Computed values

* BN [F-43m], interstitial H, charge -1: hybrid DFT (HSE06) distance from H to B (the nearest B) 1.18 Å, stretching force constant between H and B (the nearest B) 13.6 eV/Å², distance from H to B (the 2nd to 4th nearest B) 1.57 Å, stretching force constant between H and B (the 2nd to 4th nearest B) -0.4 eV/Å², distance from H to N (the 3 nearest N) 1.86 Å, stretching force constant between H and N (the 3 nearest N) 7.6 eV/Å²
* cubic BAs, substitutional H impurity at the As site (HAs), neutral, H relaxed off-center: DFT (PBEsol) (remark: from a small supercell, whose images affect the defect strongly) distance from H to B (the nearest B among the neighbors of H and of its starting site) 1.19 Å, stretching force constant between H and B (the nearest B among the neighbors of H and of its starting site) 21.4 eV/Å², distance from H to As (the 3 nearest As among the neighbors of H and of its starting site) 2.66 Å, stretching force constant between H and As (the 3 nearest As among the neighbors of H and of its starting site) 1.0 eV/Å², distance from H to B (the 2nd to 4th nearest B among the neighbors of H and of its starting site) 2.68 Å, stretching force constant between H and B (the 2nd to 4th nearest B among the neighbors of H and of its starting site) 0.3 eV/Å²